First-principles data

Compound	Case	Method	Remark	Activation energy E_a measured from the adsorbed state [eV]	Energy of the transition state with respect to the infinitely separated reactants [eV]	E_a,rev (from adsorbed products) [eV]
hydroxylated α-cristobalite SiO2(101) (single silanols, 4.9 OH/nm²)	reaction O-AlMe2* + iPrOH → O-AlMe(OiPr)* + CH4 (co-reactant's ligand exchange; following O-H* + AlMe3 → O-AlMe2* + CH4; the grafted Al is bonded to one O and one OH of the surface), 1.63 nm² supercell	r²SCAN+rVV10	this method missed its lab check on barriers	0.84	-0.30	1.12